Relaxed structures from a DFT study of TaSi2 (P6222); C40 structure, in shear on (0001) along [01-10]

They can include metastable forms, forms that only their symmetry keeps from distorting, and reference structures, such as a clean host or a free molecule. Many lattices were held, and may come from another functional.

The crystal (TaSi2), relaxed in r2SCAN with its shear strain held at 1.4% and its other strains free:
{"group": "C2", "cell": {"a": 8.275, "b": 4.777, "c": 6.556, "beta": 90.8}, "sites": [["Si", "4c", 0.0784, 0.2367, 0.3332], ["Si", "4c", 0.0799, 0.7618, 0.6666], ["Si", "4c", 0.1583, 0.0014, 0.9997], ["Ta", "2a", 0, 0.5015, 0], ["Ta", "4c", 0.2493, 0.7494, 0.3333]]}

The crystal (TaSi2), relaxed in r2SCAN with its shear strain held at 3.5% and its other strains free:
{"group": "C2", "cell": {"a": 8.274, "b": 4.776, "c": 6.564, "beta": 92.0}, "sites": [["Si", "4c", 0.0773, 0.2355, 0.833], ["Si", "4c", 0.081, 0.7605, 0.1664], ["Si", "4c", 0.1584, 0.0036, 0.4994], ["Ta", "2b", 0, 0.5037, 0.5], ["Ta", "4c", 0.2483, 0.7485, 0.8334]]}

The crystal (TaSi2), relaxed in r2SCAN with its shear strain held at 7% and its other strains free:
{"group": "C2", "cell": {"a": 8.27, "b": 4.771, "c": 6.588, "beta": 93.99}, "sites": [["Si", "4c", 0.0754, 0.234, 0.8325], ["Si", "4c", 0.083, 0.758, 0.1665], ["Si", "4c", 0.159, 0.0073, 0.4989], ["Ta", "2b", 0, 0.5074, 0.5], ["Ta", "4c", 0.2465, 0.747, 0.8337]]}

The crystal (TaSi2), relaxed in r2SCAN with its shear strain held at 10.5% and its other strains free:
{"group": "C2", "cell": {"a": 8.267, "b": 4.765, "c": 6.629, "beta": 95.96}, "sites": [["Si", "4c", 0.0737, 0.2329, 0.8318], ["Si", "4c", 0.0849, 0.7556, 0.1666], ["Si", "4c", 0.16, 0.0105, 0.4983], ["Ta", "2b", 0, 0.5107, 0.5], ["Ta", "4c", 0.2447, 0.7456, 0.8342]]}

The crystal (TaSi2), relaxed in r2SCAN with its shear strain held at 14% and its other strains free:
{"group": "C2", "cell": {"a": 8.265, "b": 4.755, "c": 6.687, "beta": 97.89}, "sites": [["Si", "4c", 0.0722, 0.2321, 0.8309], ["Si", "4c", 0.0866, 0.753, 0.167], ["Si", "4c", 0.1615, 0.0134, 0.4976], ["Ta", "2b", 0, 0.514, 0.5], ["Ta", "4c", 0.243, 0.7445, 0.8351]]}

The crystal (TaSi2), relaxed in r2SCAN with its shear strain held at 17.5% and its other strains free:
{"group": "C2", "cell": {"a": 8.27, "b": 4.739, "c": 6.766, "beta": 99.76}, "sites": [["Si", "4c", 0.0702, 0.2317, 0.3297], ["Si", "4c", 0.0884, 0.7504, 0.6679], ["Si", "4c", 0.1637, 0.0159, 0.9969], ["Ta", "2a", 0, 0.5163, 0], ["Ta", "4c", 0.241, 0.7438, 0.3368]]}

The crystal (TaSi2), relaxed in r2SCAN with its shear strain held at 21% and its other strains free:
{"group": "C2", "cell": {"a": 8.372, "b": 4.697, "c": 6.823, "beta": 101.64}, "sites": [["Si", "4c", 0.0603, 0.2302, 0.8325], ["Si", "4c", 0.0918, 0.7482, 0.171], ["Si", "4c", 0.1697, 0.02, 0.4947], ["Ta", "2b", 0, 0.5176, 0.5], ["Ta", "4c", 0.2335, 0.7429, 0.8442]]}

The crystal (TaSi2), relaxed in r2SCAN with its shear strain held at 20.12% and its other strains free:
{"group": "C2", "cell": {"a": 8.331, "b": 4.712, "c": 6.811, "beta": 101.17}, "sites": [["Si", "4c", 0.0636, 0.2307, 0.8314], ["Si", "4c", 0.0908, 0.7488, 0.1698], ["Si", "4c", 0.1675, 0.0186, 0.4955], ["Ta", "2b", 0, 0.5174, 0.5], ["Ta", "4c", 0.2359, 0.7432, 0.8416]]}

The crystal (TaSi2), relaxed in r2SCAN with its shear strain held at 18.78% and its other strains free:
{"group": "C2", "cell": {"a": 8.287, "b": 4.729, "c": 6.79, "beta": 100.45}, "sites": [["Si", "4c", 0.0679, 0.2312, 0.3299], ["Si", "4c", 0.0894, 0.7497, 0.6686], ["Si", "4c", 0.1651, 0.017, 0.9965], ["Ta", "2a", 0, 0.517, 0], ["Ta", "4c", 0.2391, 0.7436, 0.3384]]}

The crystal (TaSi2), relaxed in r2SCAN with its shear strain held at 19.25% and its other strains free:
{"group": "C2", "cell": {"a": 8.297, "b": 4.724, "c": 6.799, "beta": 100.7}, "sites": [["Si", "4c", 0.0666, 0.2313, 0.8305], ["Si", "4c", 0.0898, 0.7493, 0.1689], ["Si", "4c", 0.1659, 0.0173, 0.496], ["Ta", "2b", 0, 0.517, 0.5], ["Ta", "4c", 0.2383, 0.7435, 0.8391]]}

The crystal (TaSi2), relaxed in PBEsol with its shear strain held at 1.4% and its other strains free:
{"group": "C2", "cell": {"a": 8.248, "b": 4.762, "c": 6.561, "beta": 90.8}, "sites": [["Si", "4c", 0.0788, 0.2381, 0.8332], ["Si", "4c", 0.0804, 0.7602, 0.1666], ["Si", "4c", 0.1593, 0.0016, 0.4998], ["Ta", "2b", 0, 0.5016, 0.5], ["Ta", "4c", 0.2493, 0.7494, 0.8333]]}

The crystal (TaSi2), relaxed in PBEsol with its shear strain held at 3.5% and its other strains free:
{"group": "C2", "cell": {"a": 8.247, "b": 4.76, "c": 6.568, "beta": 92.0}, "sites": [["Si", "4c", 0.0776, 0.2369, 0.833], ["Si", "4c", 0.0817, 0.7589, 0.1665], ["Si", "4c", 0.1594, 0.004, 0.4995], ["Ta", "2b", 0, 0.5039, 0.5], ["Ta", "4c", 0.2481, 0.7483, 0.8334]]}

The crystal (TaSi2), relaxed in PBEsol with its shear strain held at 7% and its other strains free:
{"group": "C2", "cell": {"a": 8.246, "b": 4.756, "c": 6.592, "beta": 93.99}, "sites": [["Si", "4c", 0.0756, 0.2353, 0.8325], ["Si", "4c", 0.0838, 0.7563, 0.1665], ["Si", "4c", 0.16, 0.0078, 0.4989], ["Ta", "2b", 0, 0.5076, 0.5], ["Ta", "4c", 0.2463, 0.7468, 0.8337]]}

The crystal (TaSi2), relaxed in PBEsol with its shear strain held at 10.5% and its other strains free:
{"group": "C2", "cell": {"a": 8.245, "b": 4.75, "c": 6.631, "beta": 95.96}, "sites": [["Si", "4c", 0.0738, 0.234, 0.8319], ["Si", "4c", 0.0858, 0.7536, 0.1666], ["Si", "4c", 0.161, 0.0115, 0.4984], ["Ta", "2b", 0, 0.5113, 0.5], ["Ta", "4c", 0.2445, 0.7453, 0.8342]]}

The crystal (TaSi2), relaxed in PBEsol with its shear strain held at 14% and its other strains free:
{"group": "C2", "cell": {"a": 8.244, "b": 4.741, "c": 6.687, "beta": 97.89}, "sites": [["Si", "4c", 0.0718, 0.2331, 0.8311], ["Si", "4c", 0.0878, 0.7509, 0.167], ["Si", "4c", 0.1624, 0.0147, 0.4979], ["Ta", "2b", 0, 0.5143, 0.5], ["Ta", "4c", 0.2425, 0.7441, 0.835]]}

The crystal (TaSi2), relaxed in PBEsol with its shear strain held at 17.5% and its other strains free:
{"group": "C2", "cell": {"a": 8.254, "b": 4.727, "c": 6.76, "beta": 99.78}, "sites": [["Si", "4c", 0.0695, 0.2324, 0.8301], ["Si", "4c", 0.0897, 0.7485, 0.1678], ["Si", "4c", 0.1643, 0.0175, 0.4972], ["Ta", "2b", 0, 0.5171, 0.5], ["Ta", "4c", 0.2403, 0.7431, 0.8366]]}

The crystal (TaSi2), relaxed in PBEsol with its shear strain held at 21% and its other strains free:
{"group": "C2", "cell": {"a": 8.34, "b": 4.691, "c": 6.817, "beta": 101.66}, "sites": [["Si", "4c", 0.061, 0.2299, 0.8314], ["Si", "4c", 0.0933, 0.7461, 0.1703], ["Si", "4c", 0.1685, 0.0223, 0.4961], ["Ta", "2b", 0, 0.5203, 0.5], ["Ta", "4c", 0.2334, 0.7416, 0.8433]]}

The crystal (TaSi2), relaxed in PBEsol with its shear strain held at 19.85% and its other strains free:
{"group": "C2", "cell": {"a": 8.295, "b": 4.707, "c": 6.802, "beta": 101.04}, "sites": [["Si", "4c", 0.0648, 0.2312, 0.8307], ["Si", "4c", 0.0917, 0.7469, 0.1691], ["Si", "4c", 0.1668, 0.0202, 0.4965], ["Ta", "2b", 0, 0.5191, 0.5], ["Ta", "4c", 0.2365, 0.7422, 0.8402]]}

The crystal (TaSi2), relaxed in PBEsol with its shear strain held at 18.69% and its other strains free:
{"group": "C2", "cell": {"a": 8.273, "b": 4.717, "c": 6.781, "beta": 100.42}, "sites": [["Si", "4c", 0.0672, 0.2319, 0.8304], ["Si", "4c", 0.0906, 0.7477, 0.1684], ["Si", "4c", 0.1655, 0.0187, 0.4968], ["Ta", "2b", 0, 0.5182, 0.5], ["Ta", "4c", 0.2385, 0.7426, 0.8384]]}

The crystal (TaSi2), relaxed in RPBE with its shear strain held at 1.4% and its other strains free:
{"group": "C2", "cell": {"a": 8.358, "b": 4.826, "c": 6.624, "beta": 90.8}, "sites": [["Si", "4c", 0.0786, 0.2373, 0.8332], ["Si", "4c", 0.0801, 0.761, 0.1666], ["Si", "4c", 0.1588, 0.0015, 0.4998], ["Ta", "2b", 0, 0.5015, 0.5], ["Ta", "4c", 0.2493, 0.7494, 0.8333]]}

The crystal (TaSi2), relaxed in RPBE with its shear strain held at 3.5% and its other strains free:
{"group": "C2", "cell": {"a": 8.358, "b": 4.824, "c": 6.632, "beta": 92.0}, "sites": [["Si", "4c", 0.0775, 0.2362, 0.833], ["Si", "4c", 0.0813, 0.7597, 0.1665], ["Si", "4c", 0.1589, 0.0037, 0.4995], ["Ta", "2b", 0, 0.5037, 0.5], ["Ta", "4c", 0.2482, 0.7484, 0.8334]]}

The crystal (TaSi2), relaxed in RPBE with its shear strain held at 7% and its other strains free:
{"group": "C2", "cell": {"a": 8.356, "b": 4.82, "c": 6.658, "beta": 93.99}, "sites": [["Si", "4c", 0.0756, 0.2347, 0.8325], ["Si", "4c", 0.0832, 0.7573, 0.1665], ["Si", "4c", 0.1595, 0.0074, 0.499], ["Ta", "2b", 0, 0.5074, 0.5], ["Ta", "4c", 0.2464, 0.7468, 0.8337]]}

The crystal (TaSi2), relaxed in RPBE with its shear strain held at 10.5% and its other strains free:
{"group": "C2", "cell": {"a": 8.355, "b": 4.813, "c": 6.699, "beta": 95.96}, "sites": [["Si", "4c", 0.0738, 0.2336, 0.8319], ["Si", "4c", 0.0852, 0.7548, 0.1667], ["Si", "4c", 0.1605, 0.0107, 0.4984], ["Ta", "2b", 0, 0.5108, 0.5], ["Ta", "4c", 0.2446, 0.7454, 0.8342]]}

The crystal (TaSi2), relaxed in RPBE with its shear strain held at 14% and its other strains free:
{"group": "C2", "cell": {"a": 8.358, "b": 4.804, "c": 6.757, "beta": 97.89}, "sites": [["Si", "4c", 0.0721, 0.2329, 0.3311], ["Si", "4c", 0.087, 0.7521, 0.667], ["Si", "4c", 0.1621, 0.0138, 0.9978], ["Ta", "2a", 0, 0.514, 0], ["Ta", "4c", 0.2428, 0.7442, 0.3351]]}

The crystal (TaSi2), relaxed in RPBE with its shear strain held at 17.5% and its other strains free:
{"group": "C2", "cell": {"a": 8.369, "b": 4.788, "c": 6.833, "beta": 99.77}, "sites": [["Si", "4c", 0.0698, 0.2322, 0.8302], ["Si", "4c", 0.0888, 0.7498, 0.1679], ["Si", "4c", 0.1642, 0.0163, 0.497], ["Ta", "2b", 0, 0.5162, 0.5], ["Ta", "4c", 0.2405, 0.7436, 0.8368]]}

The crystal (TaSi2), relaxed in RPBE with its shear strain held at 21% and its other strains free:
{"group": "C2", "cell": {"a": 8.479, "b": 4.744, "c": 6.889, "beta": 101.65}, "sites": [["Si", "4c", 0.0597, 0.2302, 0.3329], ["Si", "4c", 0.0926, 0.7477, 0.6711], ["Si", "4c", 0.1697, 0.0208, 0.995], ["Ta", "2a", 0, 0.5181, 0], ["Ta", "4c", 0.2326, 0.7422, 0.3447]]}

The crystal (TaSi2), relaxed in RPBE with its shear strain held at 19.25% and its other strains free:
{"group": "C2", "cell": {"a": 8.406, "b": 4.77, "c": 6.864, "beta": 100.7}, "sites": [["Si", "4c", 0.0656, 0.2311, 0.8311], ["Si", "4c", 0.0904, 0.749, 0.1692], ["Si", "4c", 0.1663, 0.0182, 0.4962], ["Ta", "2b", 0, 0.5173, 0.5], ["Ta", "4c", 0.2372, 0.7431, 0.84]]}

The crystal (TaSi2), relaxed in RPBE with its shear strain held at 20.12% and its other strains free:
{"group": "C2", "cell": {"a": 8.445, "b": 4.756, "c": 6.875, "beta": 101.18}, "sites": [["Si", "4c", 0.0621, 0.2308, 0.8324], ["Si", "4c", 0.0915, 0.7483, 0.1701], ["Si", "4c", 0.1682, 0.0193, 0.4955], ["Ta", "2b", 0, 0.5175, 0.5], ["Ta", "4c", 0.2347, 0.7428, 0.8425]]}

The crystal (TaSi2), relaxed in RPBE with its shear strain held at 18.5% and its other strains free:
{"group": "C2", "cell": {"a": 8.39, "b": 4.777, "c": 6.85, "beta": 100.3}, "sites": [["Si", "4c", 0.0672, 0.2319, 0.8309], ["Si", "4c", 0.0896, 0.7493, 0.1686], ["Si", "4c", 0.1656, 0.017, 0.4964], ["Ta", "2b", 0, 0.5167, 0.5], ["Ta", "4c", 0.2387, 0.7434, 0.8386]]}
